Relaxed structures from a DFT study of a neutral Bi atom on Si's site in clean Si(111)-2×2 with adatoms

They can include metastable forms and reference structures, such as a clean host or a free molecule. Learned potentials proposed many of the starting structures, and made any amorphous part.

A slab (BiH12Si122, net moment 1 μB), relaxed in r2SCAN+rVV10 with the first 36 atoms held:
135
Lattice="13.3149 0 0 6.6575 11.5311 0 0 0 27.5" pbc="T T F"
H 4.438 0 6
H 11.096 0 6
H 1.11 1.922 6
H 7.767 1.922 6
H 4.438 3.844 6
H 11.096 3.844 6
H 7.767 5.766 6
H 14.425 5.766 6
H 4.438 7.687 6
H 11.096 7.687 6
H 7.767 9.609 6
H 14.425 9.609 6
Si 4.438 0 7.49
Si 11.096 0 7.49
Si 1.11 1.922 7.49
Si 7.767 1.922 7.49
Si 4.438 3.844 7.49
Si 11.096 3.844 7.49
Si 7.767 5.766 7.49
Si 14.425 5.766 7.49
Si 4.438 7.687 7.49
Si 11.096 7.687 7.49
Si 7.767 9.609 7.49
Si 14.425 9.609 7.49
Si 0 0 8.275
Si 6.657 0 8.275
Si 3.329 1.922 8.275
Si 9.986 1.922 8.275
Si 6.658 3.844 8.275
Si 13.315 3.844 8.275
Si 3.329 5.766 8.275
Si 9.986 5.766 8.275
Si 6.657 7.687 8.275
Si 13.315 7.687 8.275
Si 9.986 9.609 8.275
Si 16.644 9.609 8.275
Si 0.004 0.008 10.621
Si 3.32 1.922 10.621
Si 9.986 1.922 10.635
Si 13.319 3.836 10.621
Si 6.662 3.851 10.621
Si 3.329 5.766 10.633
Si 9.977 5.765 10.621
Si 6.662 7.68 10.621
Si 13.319 7.695 10.621
Si 9.986 9.609 10.633
Si 16.635 9.61 10.621
Si 13.319 11.524 10.621
Si 2.218 0.001 11.424
Si 8.876 -0.001 11.426
Si 5.548 1.922 11.362
Si 12.207 1.922 11.426
Si 2.218 3.842 11.424
Si 8.876 3.845 11.426
Si 5.549 5.766 11.424
Si 12.205 5.766 11.362
Si 8.876 7.686 11.424
Si 15.533 7.689 11.424
Si 5.548 9.609 11.362
Si 12.207 9.61 11.424
Si 5.549 1.922 13.692
Si 12.205 5.765 13.692
Si 5.548 9.61 13.692
Si 2.215 0.007 13.785
Si 12.212 1.922 13.79
Si 2.215 3.837 13.785
Si 8.873 3.85 13.79
Si 5.556 5.765 13.785
Si 8.873 7.68 13.785
Si 15.53 7.695 13.785
Si 12.213 9.61 13.785
Si 15.531 11.525 13.79
Si 4.454 0.028 14.525
Si 7.735 1.922 14.531
Si 4.454 3.816 14.525
Si 11.112 3.871 14.531
Si 14.393 5.766 14.525
Si 4.455 7.715 14.525
Si 11.112 7.66 14.525
Si 7.735 9.609 14.525
Si 17.769 11.503 14.531
Si 1.11 1.922 14.606
Si 7.767 5.766 14.606
Si 14.424 9.609 14.606
Si 4.476 0.069 16.879
Si 7.695 1.922 16.887
Si 4.477 3.775 16.879
Si 11.131 3.906 16.887
Si 14.346 5.767 16.879
Si 11.136 7.62 16.879
Si 4.478 7.756 16.879
Si 7.688 9.609 16.879
Si 17.789 11.47 16.887
Si 1.111 1.922 16.98
Si 7.766 5.767 16.98
Si 14.424 9.609 16.98
Si 9.986 1.922 17.322
Si 3.329 5.765 17.3
Si 9.986 9.609 17.3
Si 0.004 0.004 17.79
Si 3.324 1.922 17.793
Si 6.658 3.85 17.789
Si 13.319 3.841 17.79
Si 9.981 5.768 17.789
Si 6.659 7.684 17.793
Si 13.317 7.692 17.793
Si 16.638 9.608 17.79
Si 13.315 11.526 17.79
Si 9.984 1.925 19.622
Si 16.641 5.77 19.577
Si 9.984 9.614 19.577
Si 6.582 0.112 20.193
Si 3.476 1.924 20.195
Si 6.58 3.735 20.193
Si 13.256 3.965 20.193
Si 10.119 5.778 20.193
Si 13.239 7.561 20.195
Si 6.582 7.818 20.196
Si 16.777 9.602 20.193
Si 6.597 11.412 20.193
Si 8.925 0.086 20.673
Si 12.107 1.923 20.673
Si 8.924 3.763 20.673
Si 2.281 3.941 20.704
Si 5.432 5.774 20.704
Si 15.584 7.588 20.705
Si 8.928 7.792 20.704
Si 12.09 9.604 20.704
Si 8.938 11.438 20.705
Si 5.556 1.923 21.291
Si 12.2 5.759 21.291
Si 18.858 9.618 21.293
Si 16.643 5.767 21.982
Si 9.985 9.611 21.982
Bi 9.985 1.924 22.56

A slab (BiH12Si122, net moment 1 μB), relaxed in r2SCAN+rVV10 with the first 36 atoms held:
135
Lattice="13.3149 0 0 6.6575 11.5311 0 0 0 27.5" pbc="T T F"
H 4.438 0 6
H 11.096 0 6
H 1.11 1.922 6
H 7.767 1.922 6
H 4.438 3.844 6
H 11.096 3.844 6
H 7.767 5.766 6
H 14.425 5.766 6
H 4.438 7.687 6
H 11.096 7.687 6
H 7.767 9.609 6
H 14.425 9.609 6
Si 4.438 0 7.49
Si 11.096 0 7.49
Si 1.11 1.922 7.49
Si 7.767 1.922 7.49
Si 4.438 3.844 7.49
Si 11.096 3.844 7.49
Si 7.767 5.766 7.49
Si 14.425 5.766 7.49
Si 4.438 7.687 7.49
Si 11.096 7.687 7.49
Si 7.767 9.609 7.49
Si 14.425 9.609 7.49
Si 0 0 8.275
Si 6.657 0 8.275
Si 3.329 1.922 8.275
Si 9.986 1.922 8.275
Si 6.658 3.844 8.275
Si 13.315 3.844 8.275
Si 3.329 5.766 8.275
Si 9.986 5.766 8.275
Si 6.657 7.687 8.275
Si 13.315 7.687 8.275
Si 9.986 9.609 8.275
Si 16.644 9.609 8.275
Si 0.004 0.009 10.622
Si 3.323 1.922 10.622
Si 9.987 1.921 10.634
Si 13.317 3.836 10.62
Si 6.664 3.85 10.62
Si 3.328 5.766 10.633
Si 9.977 5.763 10.62
Si 6.659 7.685 10.623
Si 13.317 7.692 10.622
Si 9.986 9.61 10.633
Si 16.634 9.61 10.622
Si 13.321 11.525 10.62
Si 2.22 0.002 11.424
Si 8.876 0 11.427
Si 5.552 1.922 11.366
Si 12.206 1.922 11.427
Si 8.877 3.843 11.428
Si 15.531 3.842 11.419
Si 5.551 5.765 11.418
Si 12.203 5.762 11.366
Si 8.876 7.684 11.418
Si 15.532 7.688 11.424
Si 12.208 9.611 11.419
Si 18.859 9.616 11.371
Si 5.558 1.923 13.699
Si 12.199 5.758 13.699
Si 18.854 9.624 13.705
Si 2.219 0.008 13.786
Si 12.211 1.923 13.79
Si 8.875 3.846 13.792
Si 15.525 3.837 13.778
Si 5.558 5.764 13.776
Si 8.873 7.678 13.776
Si 15.527 7.692 13.786
Si 12.216 9.614 13.778
Si 15.531 11.527 13.79
Si 4.459 0.03 14.528
Si 7.744 1.92 14.548
Si 4.448 3.817 14.512
Si 11.109 3.863 14.548
Si 14.388 5.763 14.528
Si 4.456 7.711 14.513
Si 11.114 7.666 14.512
Si 7.737 9.606 14.513
Si 1.109 1.922 14.604
Si 7.768 5.764 14.6
Si 14.424 9.61 14.604
Si 17.759 11.52 14.557
Si 4.485 0.067 16.884
Si 7.702 1.915 16.907
Si 4.466 3.773 16.862
Si 11.134 3.897 16.907
Si 14.343 5.759 16.884
Si 11.144 7.628 16.862
Si 4.483 7.749 16.86
Si 7.691 9.602 16.86
Si 17.773 11.497 16.918
Si 1.11 1.919 16.976
Si 7.766 5.768 16.973
Si 14.427 9.608 16.976
Si 3.329 5.765 17.291
Si 9.987 9.609 17.291
Si 9.971 1.947 17.469
Si 3.323 1.919 17.79
Si 6.646 3.848 17.76
Si 13.32 3.831 17.81
Si 9.988 5.778 17.76
Si 6.66 7.682 17.781
Si 13.321 7.691 17.79
Si 16.646 9.597 17.767
Si 6.667 11.523 17.767
Si 13.324 11.52 17.81
Si 16.593 5.775 19.568
Si 10.004 9.658 19.568
Si 10.006 1.887 19.765
Si 6.396 3.719 20.119
Si 10.225 5.93 20.119
Si 16.804 9.566 20.147
Si 6.615 11.371 20.147
Si 6.607 0.114 20.215
Si 3.454 1.924 20.193
Si 13.242 3.945 20.215
Si 13.251 7.58 20.193
Si 6.586 7.811 20.181
Si 12.168 1.851 20.737
Si 15.584 3.943 20.709
Si 5.386 5.785 20.691
Si 15.581 7.599 20.693
Si 8.941 7.837 20.691
Si 12.095 9.616 20.709
Si 8.93 11.447 20.693
Si 15.614 11.528 20.737
Si 5.52 1.909 21.308
Bi 8.846 3.897 21.319
Si 12.231 5.784 21.308
Si 5.549 9.608 21.286
Si 16.625 5.778 21.977
Si 9.985 9.632 21.977
Si 10.236 1.489 22.227

A slab (BiH12Si122, net moment 1 μB), relaxed in r2SCAN+rVV10 with the first 36 atoms held:
135
Lattice="13.3149 0 0 6.6575 11.5311 0 0 0 27.5" pbc="T T F"
H 4.438 0 6
H 11.096 0 6
H 1.11 1.922 6
H 7.767 1.922 6
H 4.438 3.844 6
H 11.096 3.844 6
H 7.767 5.766 6
H 14.425 5.766 6
H 4.438 7.687 6
H 11.096 7.687 6
H 7.767 9.609 6
H 14.425 9.609 6
Si 4.438 0 7.49
Si 11.096 0 7.49
Si 1.11 1.922 7.49
Si 7.767 1.922 7.49
Si 4.438 3.844 7.49
Si 11.096 3.844 7.49
Si 7.767 5.766 7.49
Si 14.425 5.766 7.49
Si 4.438 7.687 7.49
Si 11.096 7.687 7.49
Si 7.767 9.609 7.49
Si 14.425 9.609 7.49
Si 0 0 8.275
Si 6.657 0 8.275
Si 3.329 1.922 8.275
Si 9.986 1.922 8.275
Si 6.658 3.844 8.275
Si 13.315 3.844 8.275
Si 3.329 5.766 8.275
Si 9.986 5.766 8.275
Si 6.657 7.687 8.275
Si 13.315 7.687 8.275
Si 9.986 9.609 8.275
Si 16.644 9.609 8.275
Si 0.004 0.008 10.621
Si 3.319 1.922 10.621
Si 9.986 1.922 10.634
Si 13.319 3.837 10.621
Si 6.661 3.852 10.62
Si 3.328 5.766 10.634
Si 9.978 5.767 10.621
Si 6.662 7.681 10.621
Si 13.319 7.695 10.621
Si 9.986 9.609 10.634
Si 16.635 9.609 10.621
Si 13.319 11.524 10.62
Si 2.218 0.001 11.425
Si 5.548 1.922 11.359
Si 12.208 1.922 11.425
Si 2.218 3.842 11.425
Si 8.876 3.846 11.423
Si 5.55 5.766 11.425
Si 12.205 5.766 11.362
Si 8.875 7.686 11.427
Si 15.533 7.689 11.426
Si 5.548 9.61 11.362
Si 12.207 9.609 11.425
Si 15.533 11.529 11.423
Si 5.546 1.922 13.689
Si 12.206 5.767 13.691
Si 5.549 9.608 13.692
Si 2.214 0.006 13.786
Si 12.213 1.922 13.787
Si 15.528 3.838 13.787
Si 8.873 3.853 13.784
Si 5.555 5.767 13.787
Si 8.874 7.682 13.789
Si 15.531 7.693 13.788
Si 12.213 9.608 13.787
Si 15.531 11.522 13.785
Si 4.454 0.028 14.523
Si 7.735 1.922 14.518
Si 4.454 3.816 14.524
Si 11.112 3.872 14.525
Si 14.391 5.766 14.53
Si 4.455 7.716 14.531
Si 11.113 7.659 14.531
Si 7.734 9.609 14.531
Si 17.769 11.503 14.526
Si 1.11 1.922 14.608
Si 7.767 5.766 14.608
Si 14.424 9.608 14.608
Si 4.468 0.056 16.874
Si 7.697 1.921 16.872
Si 4.468 3.786 16.876
Si 11.136 3.916 16.879
Si 14.348 5.766 16.882
Si 11.136 7.622 16.884
Si 4.479 7.752 16.884
Si 7.691 9.609 16.884
Si 17.794 11.458 16.88
Si 14.416 1.921 16.984
Si 7.772 5.775 16.985
Si 14.429 9.598 16.984
Si 9.993 1.921 17.297
Si 16.64 5.771 17.32
Si 9.983 9.603 17.323
Si 0 0.001 17.798
Si 3.326 1.921 17.771
Si 6.658 3.846 17.762
Si 13.315 3.842 17.796
Si 9.985 5.766 17.799
Si 6.659 7.687 17.805
Si 13.316 7.686 17.806
Si 16.642 9.607 17.798
Si 13.316 11.527 17.761
Si 10.001 1.92 19.576
Si 16.64 5.771 19.598
Si 9.985 9.6 19.6
Si 6.668 3.881 20.15
Si 13.327 11.486 20.148
Si 3.282 1.92 20.159
Si 13.224 3.979 20.194
Si 10.153 5.799 20.199
Si 13.254 7.537 20.206
Si 6.601 7.833 20.204
Si 16.811 9.575 20.198
Si 19.881 11.391 20.197
Si 8.985 0.069 20.701
Si 12.103 1.919 20.704
Si 8.984 3.772 20.701
Si 15.556 3.982 20.729
Si 5.419 5.823 20.727
Si 15.593 7.577 20.73
Si 8.939 7.796 20.732
Si 12.074 9.545 20.734
Si 8.898 11.387 20.73
Si 12.208 5.762 21.328
Si 5.551 9.605 21.327
Bi 5.548 1.917 21.548
Si 9.996 1.921 21.991
Si 16.64 5.774 22.083
Si 9.981 9.599 22.094

A slab (BiH12Si122, net moment 1 μB), relaxed in r2SCAN+rVV10 with the first 36 atoms held:
135
Lattice="13.3149 0 0 6.6575 11.5311 0 0 0 27.5" pbc="T T F"
H 4.438 0 6
H 11.096 0 6
H 1.11 1.922 6
H 7.767 1.922 6
H 4.438 3.844 6
H 11.096 3.844 6
H 7.767 5.766 6
H 14.425 5.766 6
H 4.438 7.687 6
H 11.096 7.687 6
H 7.767 9.609 6
H 14.425 9.609 6
Si 4.438 0 7.49
Si 11.096 0 7.49
Si 1.11 1.922 7.49
Si 7.767 1.922 7.49
Si 4.438 3.844 7.49
Si 11.096 3.844 7.49
Si 7.767 5.766 7.49
Si 14.425 5.766 7.49
Si 4.438 7.687 7.49
Si 11.096 7.687 7.49
Si 7.767 9.609 7.49
Si 14.425 9.609 7.49
Si 0 0 8.275
Si 6.657 0 8.275
Si 3.329 1.922 8.275
Si 9.986 1.922 8.275
Si 6.658 3.844 8.275
Si 13.315 3.844 8.275
Si 3.329 5.766 8.275
Si 9.986 5.766 8.275
Si 6.657 7.687 8.275
Si 13.315 7.687 8.275
Si 9.986 9.609 8.275
Si 16.644 9.609 8.275
Si 0.006 0.007 10.622
Si 3.311 1.922 10.617
Si 9.986 1.922 10.636
Si 13.32 3.838 10.622
Si 6.66 3.852 10.622
Si 3.329 5.766 10.636
Si 9.978 5.768 10.622
Si 6.666 7.673 10.617
Si 13.323 7.703 10.617
Si 9.986 9.609 10.636
Si 16.635 9.608 10.622
Si 13.317 11.523 10.622
Si 5.537 1.922 11.346
Si 12.211 5.775 11.346
Si 5.553 9.6 11.346
Si 2.218 0 11.431
Si 12.208 1.922 11.427
Si 2.218 3.844 11.431
Si 8.875 3.846 11.427
Si 5.548 5.765 11.431
Si 8.877 7.687 11.431
Si 15.534 7.688 11.431
Si 12.206 9.61 11.431
Si 15.533 11.529 11.427
Si 5.522 1.922 13.669
Si 12.218 5.788 13.669
Si 5.561 9.587 13.669
Si 2.215 0.005 13.796
Si 12.215 1.922 13.79
Si 15.53 3.839 13.796
Si 8.872 3.852 13.79
Si 5.554 5.765 13.796
Si 8.874 7.682 13.796
Si 15.532 7.693 13.796
Si 12.211 9.611 13.796
Si 15.529 11.523 13.79
Si 4.455 0.029 14.54
Si 7.702 1.922 14.499
Si 4.455 3.815 14.539
Si 11.128 3.9 14.499
Si 14.391 5.766 14.54
Si 4.455 7.716 14.54
Si 11.112 7.659 14.539
Si 7.734 9.609 14.54
Si 17.786 11.475 14.499
Si 1.11 1.922 14.614
Si 7.767 5.766 14.614
Si 14.424 9.609 14.614
Si 7.648 1.922 16.845
Si 9.986 1.922 16.826
Si 11.155 3.947 16.845
Si 17.813 11.428 16.846
Si 4.487 0.071 16.9
Si 4.487 3.773 16.9
Si 14.338 5.759 16.9
Si 11.132 7.61 16.9
Si 17.789 7.766 16.901
Si 7.681 9.617 16.901
Si 1.114 1.922 16.99
Si 7.765 5.77 16.99
Si 14.422 9.606 16.99
Si 3.329 5.766 17.317
Si 9.986 9.609 17.317
Si 13.318 0.019 17.827
Si 3.326 1.922 17.812
Si 13.318 3.825 17.826
Si 6.672 3.856 17.826
Si 9.968 5.759 17.826
Si 6.658 7.686 17.811
Si 13.316 7.69 17.812
Si 16.626 9.616 17.827
Si 13.329 11.519 17.826
Bi 9.984 1.925 19.425
Si 16.642 5.769 19.593
Si 9.984 9.612 19.593
Si 6.583 0.111 20.239
Si 3.477 1.924 20.214
Si 6.582 3.734 20.239
Si 13.256 3.964 20.239
Si 10.119 5.776 20.239
Si 13.239 7.56 20.214
Si 6.583 7.816 20.214
Si 16.776 9.602 20.239
Si 6.597 11.413 20.239
Si 2.283 3.943 20.724
Si 5.43 5.773 20.724
Si 15.585 7.585 20.724
Si 8.929 7.793 20.724
Si 12.088 9.603 20.724
Si 8.94 11.435 20.724
Si 8.893 0.029 20.934
Si 12.172 1.922 20.933
Si 8.891 3.818 20.934
Si 5.546 1.922 21.332
Si 12.206 5.768 21.332
Si 5.549 9.608 21.332
Si 16.643 5.767 21.999
Si 9.986 9.61 21.999
Si 9.985 1.923 22.272

A slab (BiH12Si122, net moment 1 μB), relaxed in r2SCAN+rVV10 with the first 36 atoms held:
135
Lattice="13.3149 0 0 6.6575 11.5311 0 0 0 27.5" pbc="T T F"
H 4.438 0 6
H 11.096 0 6
H 1.11 1.922 6
H 7.767 1.922 6
H 4.438 3.844 6
H 11.096 3.844 6
H 7.767 5.766 6
H 14.425 5.766 6
H 4.438 7.687 6
H 11.096 7.687 6
H 7.767 9.609 6
H 14.425 9.609 6
Si 4.438 0 7.49
Si 11.096 0 7.49
Si 1.11 1.922 7.49
Si 7.767 1.922 7.49
Si 4.438 3.844 7.49
Si 11.096 3.844 7.49
Si 7.767 5.766 7.49
Si 14.425 5.766 7.49
Si 4.438 7.687 7.49
Si 11.096 7.687 7.49
Si 7.767 9.609 7.49
Si 14.425 9.609 7.49
Si 0 0 8.275
Si 6.657 0 8.275
Si 3.329 1.922 8.275
Si 9.986 1.922 8.275
Si 6.658 3.844 8.275
Si 13.315 3.844 8.275
Si 3.329 5.766 8.275
Si 9.986 5.766 8.275
Si 6.657 7.687 8.275
Si 13.315 7.687 8.275
Si 9.986 9.609 8.275
Si 16.644 9.609 8.275
Si 0.004 0.008 10.622
Si 3.319 1.922 10.62
Si 9.987 1.922 10.635
Si 13.316 3.836 10.62
Si 6.662 3.851 10.622
Si 9.978 5.765 10.621
Si 16.643 5.767 10.635
Si 6.661 7.681 10.62
Si 13.32 7.696 10.621
Si 9.987 9.611 10.633
Si 16.636 9.608 10.62
Si 13.319 11.524 10.621
Si 2.218 0.002 11.427
Si 5.545 1.922 11.361
Si 12.207 1.922 11.429
Si 8.877 3.845 11.427
Si 15.53 3.842 11.419
Si 5.55 5.766 11.425
Si 12.206 5.767 11.362
Si 8.877 7.687 11.419
Si 15.533 7.69 11.428
Si 5.548 9.608 11.362
Si 12.207 9.61 11.426
Si 15.535 11.527 11.42
Si 5.547 1.922 13.691
Si 12.205 5.765 13.692
Si 5.547 9.61 13.692
Si 2.215 0.007 13.79
Si 12.212 1.922 13.793
Si 8.877 3.849 13.79
Si 15.521 3.837 13.779
Si 5.555 5.77 13.789
Si 8.875 7.686 13.779
Si 15.529 7.696 13.792
Si 12.214 9.609 13.79
Si 15.536 11.518 13.778
Si 4.454 0.028 14.53
Si 7.739 1.912 14.512
Si 4.443 3.819 14.512
Si 11.116 3.875 14.536
Si 14.392 5.766 14.53
Si 11.111 7.659 14.527
Si 17.769 7.717 14.533
Si 7.735 9.608 14.528
Si 17.771 11.501 14.533
Si 1.11 1.922 14.614
Si 7.772 5.772 14.599
Si 14.424 9.613 14.613
Si 4.48 0.063 16.886
Si 7.716 1.89 16.857
Si 4.445 3.779 16.865
Si 11.136 3.905 16.886
Si 14.342 5.762 16.886
Si 11.129 7.614 16.882
Si 17.787 7.766 16.89
Si 7.685 9.612 16.883
Si 17.787 11.473 16.882
Si 14.422 1.922 16.991
Si 7.787 5.795 16.976
Si 14.425 9.614 16.99
Si 9.995 1.926 17.349
Si 16.638 5.778 17.322
Si 9.983 9.607 17.307
Si 6.664 3.845 17.632
Si 13.314 0.002 17.799
Si 3.325 1.914 17.799
Si 13.318 3.839 17.809
Si 9.992 5.758 17.817
Si 6.652 7.69 17.807
Si 13.312 7.693 17.786
Si 16.637 9.62 17.807
Si 13.313 11.528 17.812
Si 10.032 1.897 19.625
Si 16.601 5.797 19.606
Si 9.968 9.581 19.585
Si 6.607 0.064 20.221
Si 3.427 1.884 20.208
Si 13.233 3.942 20.21
Si 10.178 5.783 20.219
Si 13.226 7.552 20.184
Si 6.59 7.884 20.21
Si 16.773 9.641 20.206
Si 19.882 11.412 20.196
Bi 6.608 3.684 20.339
Si 15.577 3.942 20.713
Si 15.545 7.641 20.698
Si 8.933 7.772 20.744
Si 12.082 9.575 20.701
Si 8.894 11.401 20.701
Si 8.964 0.136 20.775
Si 12.099 1.897 20.76
Si 5.309 5.966 20.833
Si 9.229 3.697 20.893
Si 12.243 5.765 21.332
Si 18.844 9.647 21.334
Si 5.384 1.629 21.507
Si 16.514 5.829 22.032
Si 9.989 9.615 21.995
Si 10.113 1.836 22.248

A slab (BiH12Si122, net moment 1 μB), relaxed in r2SCAN+rVV10 with the first 36 atoms held:
135
Lattice="13.3149 0 0 6.6575 11.5311 0 0 0 27.5" pbc="T T F"
H 4.438 0 6
H 11.096 0 6
H 1.11 1.922 6
H 7.767 1.922 6
H 4.438 3.844 6
H 11.096 3.844 6
H 7.767 5.766 6
H 14.425 5.766 6
H 4.438 7.687 6
H 11.096 7.687 6
H 7.767 9.609 6
H 14.425 9.609 6
Si 4.438 0 7.49
Si 11.096 0 7.49
Si 1.11 1.922 7.49
Si 7.767 1.922 7.49
Si 4.438 3.844 7.49
Si 11.096 3.844 7.49
Si 7.767 5.766 7.49
Si 14.425 5.766 7.49
Si 4.438 7.687 7.49
Si 11.096 7.687 7.49
Si 7.767 9.609 7.49
Si 14.425 9.609 7.49
Si 0 0 8.275
Si 6.657 0 8.275
Si 3.329 1.922 8.275
Si 9.986 1.922 8.275
Si 6.658 3.844 8.275
Si 13.315 3.844 8.275
Si 3.329 5.766 8.275
Si 9.986 5.766 8.275
Si 6.657 7.687 8.275
Si 13.315 7.687 8.275
Si 9.986 9.609 8.275
Si 16.644 9.609 8.275
Si 0.004 0.008 10.623
Si 3.309 1.922 10.616
Si 9.986 1.922 10.638
Si 13.319 3.837 10.623
Si 6.662 3.851 10.623
Si 3.329 5.766 10.635
Si 9.977 5.766 10.623
Si 6.667 7.671 10.616
Si 13.324 7.704 10.616
Si 9.986 9.609 10.635
Si 16.635 9.61 10.623
Si 13.319 11.524 10.623
Si 5.535 1.922 11.342
Si 12.212 5.777 11.342
Si 5.554 9.598 11.342
Si 2.217 0 11.429
Si 8.877 0 11.435
Si 12.205 1.922 11.435
Si 8.877 3.844 11.435
Si 15.532 3.844 11.429
Si 5.549 5.764 11.429
Si 8.878 7.686 11.429
Si 15.535 7.689 11.429
Si 12.206 9.612 11.429
Si 5.519 1.922 13.663
Si 12.22 5.79 13.663
Si 5.562 9.585 13.663
Si 2.214 0.004 13.793
Si 12.218 1.922 13.804
Si 15.529 3.84 13.793
Si 8.87 3.855 13.803
Si 5.553 5.763 13.793
Si 8.876 7.682 13.793
Si 15.533 7.693 13.793
Si 12.211 9.612 13.793
Si 15.528 11.52 13.804
Si 4.452 0.029 14.538
Si 7.695 1.922 14.502
Si 4.452 3.815 14.538
Si 11.132 3.906 14.502
Si 14.393 5.768 14.538
Si 4.456 7.713 14.538
Si 11.114 7.661 14.538
Si 7.736 9.607 14.538
Si 17.789 11.469 14.502
Si 1.115 1.922 14.616
Si 7.764 5.77 14.616
Si 14.422 9.604 14.616
Si 7.414 1.922 16.834
Si 11.272 4.15 16.834
Si 17.929 11.226 16.834
Si 4.455 0.067 16.897
Si 4.454 3.779 16.897
Si 14.358 5.785 16.897
Si 11.144 7.641 16.897
Si 4.487 7.735 16.898
Si 7.701 9.591 16.898
Si 14.421 1.922 16.989
Si 7.769 5.762 16.989
Si 14.426 9.613 16.989
Bi 9.986 1.923 17.218
Si 3.328 5.766 17.323
Si 9.986 9.61 17.323
Si 3.314 1.922 17.82
Si 6.615 3.887 17.848
Si 13.373 3.859 17.848
Si 9.97 5.824 17.848
Si 6.665 7.675 17.82
Si 13.322 7.7 17.82
Si 16.628 9.551 17.848
Si 6.715 11.516 17.848
Si 13.273 11.488 17.848
Si 16.643 5.769 19.599
Si 9.984 9.612 19.599
Si 9.985 1.924 19.766
Si 6.605 0.128 20.25
Si 3.471 1.924 20.222
Si 13.231 3.953 20.25
Si 13.242 7.565 20.222
Si 6.587 7.81 20.222
Si 6.603 3.717 20.25
Si 10.123 5.749 20.25
Si 16.781 9.63 20.251
Si 19.886 11.422 20.251
Si 15.584 3.942 20.73
Si 5.439 5.76 20.731
Si 15.592 7.598 20.73
Si 8.936 7.78 20.731
Si 12.096 9.615 20.73
Si 8.925 11.436 20.73
Si 8.945 0.119 20.828
Si 12.069 1.922 20.827
Si 8.944 3.728 20.827
Si 5.541 1.922 21.338
Si 12.209 5.772 21.338
Si 5.552 9.603 21.338
Si 16.643 5.767 22.002
Si 9.986 9.61 22.002
Si 9.985 1.924 22.285

A slab (BiH12Si122, net moment 1 μB), relaxed in r2SCAN+rVV10 with the first 36 atoms held:
135
Lattice="13.3149 0 0 6.6575 11.5311 0 0 0 27.5" pbc="T T F"
H 4.438 0 6
H 11.096 0 6
H 1.11 1.922 6
H 7.767 1.922 6
H 4.438 3.844 6
H 11.096 3.844 6
H 7.767 5.766 6
H 14.425 5.766 6
H 4.438 7.687 6
H 11.096 7.687 6
H 7.767 9.609 6
H 14.425 9.609 6
Si 4.438 0 7.49
Si 11.096 0 7.49
Si 1.11 1.922 7.49
Si 7.767 1.922 7.49
Si 4.438 3.844 7.49
Si 11.096 3.844 7.49
Si 7.767 5.766 7.49
Si 14.425 5.766 7.49
Si 4.438 7.687 7.49
Si 11.096 7.687 7.49
Si 7.767 9.609 7.49
Si 14.425 9.609 7.49
Si 0 0 8.275
Si 6.657 0 8.275
Si 3.329 1.922 8.275
Si 9.986 1.922 8.275
Si 6.658 3.844 8.275
Si 13.315 3.844 8.275
Si 3.329 5.766 8.275
Si 9.986 5.766 8.275
Si 6.657 7.687 8.275
Si 13.315 7.687 8.275
Si 9.986 9.609 8.275
Si 16.644 9.609 8.275
Si 0.004 0.008 10.623
Si 3.317 1.922 10.621
Si 9.988 1.921 10.634
Si 13.312 3.836 10.619
Si 6.662 3.851 10.623
Si 9.978 5.766 10.621
Si 16.641 5.766 10.635
Si 6.662 7.682 10.621
Si 13.319 7.696 10.622
Si 9.99 9.616 10.63
Si 16.638 9.604 10.619
Si 13.32 11.523 10.622
Si 2.218 0.003 11.429
Si 5.545 1.921 11.361
Si 12.207 1.921 11.432
Si 8.877 3.844 11.426
Si 15.524 3.843 11.415
Si 5.549 5.766 11.425
Si 12.205 5.767 11.365
Si 8.881 7.694 11.412
Si 15.532 7.688 11.43
Si 5.549 9.609 11.366
Si 12.208 9.61 11.429
Si 15.538 11.523 11.417
Si 5.542 1.913 13.693
Si 12.205 5.765 13.696
Si 18.862 9.612 13.697
Si 2.215 0.007 13.793
Si 12.213 1.919 13.796
Si 8.886 3.847 13.79
Si 15.51 3.837 13.773
Si 5.55 5.775 13.789
Si 8.883 7.699 13.767
Si 15.527 7.694 13.794
Si 12.214 9.609 13.793
Si 15.542 11.51 13.774
Si 4.452 0.024 14.542
Si 7.74 1.907 14.494
Si 4.436 3.817 14.492
Si 11.12 3.872 14.543
Si 14.39 5.766 14.539
Si 11.114 7.659 14.536
Si 17.765 7.72 14.538
Si 7.734 9.611 14.536
Si 17.773 11.501 14.546
Si 1.109 1.919 14.62
Si 7.778 5.781 14.563
Si 14.424 9.61 14.618
Si 7.794 1.742 16.82
Si 4.276 3.774 16.825
Si 4.484 0.07 16.899
Si 11.131 3.904 16.893
Si 14.309 5.765 16.896
Si 7.886 5.963 16.909
Si 11.151 7.635 16.893
Si 17.792 7.763 16.893
Si 7.692 9.64 16.893
Si 17.806 11.451 16.899
Si 14.399 1.914 16.998
Si 14.433 9.589 16.996
Si 16.59 5.808 17.341
Si 9.988 9.614 17.322
Si 10.036 1.903 17.381
Si 13.315 0.004 17.823
Si 3.285 1.892 17.83
Si 13.31 3.833 17.824
Si 10.029 5.782 17.833
Si 6.657 7.732 17.82
Si 13.316 7.693 17.807
Si 16.64 9.608 17.823
Si 13.315 11.481 17.84
Bi 6.673 3.863 17.939
Si 3.364 5.698 19.619
Si 9.983 9.588 19.598
Si 9.951 1.905 19.657
Si 3.455 1.91 20.246
Si 13.22 3.928 20.222
Si 10.111 5.732 20.242
Si 13.24 7.539 20.203
Si 6.592 7.794 20.23
Si 16.78 9.613 20.221
Si 19.881 11.409 20.218
Si 6.628 0.095 20.253
Si 6.608 3.682 20.657
Si 15.566 3.925 20.745
Si 15.59 7.584 20.706
Si 8.938 7.763 20.734
Si 12.099 9.59 20.722
Si 8.916 11.412 20.726
Si 8.964 0.105 20.807
Si 12.054 1.9 20.769
Si 5.421 5.764 20.825
Si 8.994 3.687 20.884
Si 12.205 5.745 21.322
Si 5.544 9.597 21.324
Si 5.492 1.797 21.422
Si 16.577 5.795 22.03
Si 9.991 9.598 22.004
Si 10.053 1.87 22.24
